First-principles data

- ScSe5 [Cmcm]: DFT (LDA) (remark: doubtful: it includes the strain energy of another functional's geometry) ΔHf -0.6 eV per atom
- PdSnSe2 [R-3m]: DFT-PBEsol V/N 21 A^3/atom